La2YScO6 (space group Pm) was studied in GGA-PBEsol (remark: doubtful: it includes the strain energy of another functional's geometry), where its E_mix (ref. LaYO3 and LaScO3, both P21/m) equals 42.70 meV atom⁻¹.